compound; case; functional; Ag–N(amine) Wiberg bond index; lowest Ag–OH2 Wiberg bond index; largest Ag–O(water) Wiberg bond index
[Ag(NH₂OH)(H₂O)₃]+ in aqueous media; "roughly seesaw, singlet, ligand bound by 1 amine N, protonated at O on N; ligand, in any protonation state: hydroxylamine"; ωB97M-V/SMD//B3LYP-D4 with no outer waters; 0.24; 0.04; 0.13